Calculated properties

DFT (LDA) run on triclinic Al4Te4BrClI2 (No. 1) finished: electron effective mass m* = 0.35 m₀